First-principles data

DFT-HSE06 run on trigonal CMo2 (space group #164), under biaxial strain of -1.5% in the (10-10) plane finished: N(E) within ~0.2 eV of EF = 0.367 states/eV per atom, average vF = 7.894 10⁵ m/s, strain energy = 11.60 meV/atom, ⟨σ∥⟩ (tension positive) = -10.28 GPa
vdW-DF-cx run on tetragonal SrCr2C2 (space group #139) finished: N(E) within ~0.2 eV of EF = 0.884 states/eV per atom, spin polarization P close to the Fermi level = -3.49 %, largest atomic spin magnetic moment = 0.177 μ_B
DFT-PBEsol run on trigonal ZrNiAuAl (space group #164) finished: N(E) within ~0.2 eV of EF = 0.496 states/eV per atom, Voigt–Reuss–Hill shear modulus = 69.29 GPa, Young's modulus (Voigt–Reuss–Hill average) = 181.2 GPa, elastic tensor component C11 = 259.6 GPa, elastic tensor component C12 = 115.9 GPa, elastic tensor component C13 = 100.0 GPa
DFT-r2SCAN run on Hf2TiN (space group P63/mmc) finished: N(E) within ~0.2 eV of EF = 0.786 states/eV per atom
v2-sregTM run on orthorhombic Ba2ZnGe (space group #38), in the Ba2SnGe lattice finished: N(E) within ~0.2 eV of EF = 0.906 states/eV per atom, average vF = 1.933 10⁵ m/s
DFT (LDA) run on ZrMoSe4 (space group P-6m2), on the lattice of TiMoSe4 finished: N(E) within ~0.2 eV of EF = 0.306 states/eV per atom
DFT-PBEsol run on Ag2ZnPbTe4 (space group I-4) finished: N(E) within ~0.2 eV of EF = 0.226 states/eV per atom
DFT (LDA) run on 1T-TiS2 (space group #164), ε_[11-20] = +1%, uniaxial finished: N(E) within ~0.2 eV of EF = 0.231 states/eV per atom, average vF = 3.739 10⁵ m/s, strain energy = 0.745 meV/atom, uniaxial normal stress (compression negative) = 1.448 GPa
DFT-PBEsol run on tetragonal ordered SrAuGe0.5Si0.5 (space group #99), in the Sr2Rh2GeSi lattice finished: N(E) within ~0.2 eV of EF = 0.460 states/eV per atom, direction-averaged ωp = 3.239 eV, ωp (basal plane) = 3.665 eV, c-axis Drude plasma frequency = 2.148 eV, mean ρ0 × λ over crystal directions = 21.66 10⁻¹⁶ Ω m², resistivity–mean free path product in the basal plane = 16.72 10⁻¹⁶ Ω m²
rVV10 run on orthorhombic HgSnSe (space group #67), under biaxial strain of -2% in the (001) plane finished: N(E) within ~0.2 eV of EF = 0.126 states/eV per atom, strain energy = 7.637 meV/atom, ⟨σ∥⟩ (tension positive) = -2.286 GPa
vdW-DF3-opt1 run on tetragonal TaPd (space group #129), under biaxial strain of +3% in the (001) plane finished: N(E) within ~0.2 eV of EF = 0.637 states/eV per atom, average vF = 3.998 10⁵ m/s, strain energy = 26.92 meV/atom, ⟨σ∥⟩ (tension positive) = 8.702 GPa
r2SCAN+SOC run on HfNbW2C4 (space group Cmmm), on the lattice of HfNbTi2C4 finished: N(E) within ~0.2 eV of EF = 0.337 states/eV per atom
optB88-vdW run on tetragonal Ba2Fe2OS2F2 (space group #139) finished: N(E) within ~0.2 eV of EF = 0.395 states/eV per atom, spin polarization P close to the Fermi level = -60.26 %, largest atomic spin magnetic moment = 3.412 μ_B
DFT-PBEsol run on orthorhombic TaVMo2 (space group #65) finished: N(E) within ~0.2 eV of EF = 0.753 states/eV per atom, average vF = 5.400 10⁵ m/s, Voigt–Reuss–Hill shear modulus = 90.09 GPa, Young's modulus (Voigt–Reuss–Hill average) = 240.4 GPa, direction-averaged ωp = 7.148 eV, mean ρ0 × λ over crystal directions = 6.837 10⁻¹⁶ Ω m²
DFT-r2SCAN run on cubic ZrIrAgIn (space group #216), in the ZrIrCuIn lattice finished: N(E) within ~0.2 eV of EF = 0.656 states/eV per atom, average vF = 4.017 10⁵ m/s
BEEF-vdW run on MoGa (space group Cmcm) finished: N(E) within ~0.2 eV of EF = 0.880 states/eV per atom, average vF = 3.354 10⁵ m/s